DFT results

compound & space group & case & experiment & functional & remark & VBM depth below vacuum [eV] \\
\hline
2H-aluminum phosphide & - & (10-10)-oriented surface, slab thickness = 16.7 Å & - & BLYP & - & 5.46 \\
WSeTe & P6_3mc & two-dimensional (2D) nanosheet, 2L & - & HSE06@PBE & doubtful & 4.20 \\
BaBiO2Br & I4mm & (100)-oriented surface, slab thickness = 6.1 Å & - & DFT-PBEsol & - & 4.73 \\
thortveitite-type In2Ge2O7 & C2/m & (110) surface, 10.6 Å film & - & DFT-PBE & - & 7.38 \\
moganite (silica) & C2/c & (001)-oriented surface, slab thickness = 10.3 Å & SiO2 (amorphous): ionisation energy = 9.4 eV & DFT-PBEsol & - & 6.73 \\
InAlP2 & Pmc21 & (010) surface, 13.8 Å film & - & HSE03 & - & 5.72 \\
Cd2AsPSe6 & R3 & sheet, 2 layers & - & HSE06@PBE & doubtful & 6.39 \\
rubidium bromide & Pm-3m & (110)-oriented surface, slab thickness = 22.4 Å & - & HSE06@PBE & - & 6.05 \\
wurtzite zinc selenide & P6_3mc & (10-10)-oriented surface, slab thickness = 3.4 Å & ZnSe (phase not stated): ionisation energy = 6.82 eV (photothreshold) & DFT-PBEsol & - & 5.72 \\
ScGaO3 & R-3 & (11-20)-oriented surface, slab thickness = 10.4 Å & - & DFT (LDA) & - & 6.94 \\
GeBi2Te4 & R-3m & two-dimensional (2D) nanosheet, layer number N = 1 & - & DFT (LDA) & - & 5.39 \\
Ga2TeSe & - & two-dimensional (2D) nanosheet & - & DFT-PBE & doubtful & 5.21 \\
α-titanium nitride bromide & - & two-dimensional (2D) nanosheet, 2L & - & DFT (LDA) & - & 6.36 \\
Li2VAlO4 & - & (100)-oriented film, roughly 10 angstroms thick, using the ordered phase's crystallographic axes & - & HSE03 & - & 4.21 \\
In2SeS & Cm & two-dimensional (2D) nanosheet, 2L & - & r²SCAN+D3(BJ) & - & 5.79 \\
HfZrS2Se2 & C2/m & sheet, 2 layers & - & HSE06@PBE & - & 6.15 \\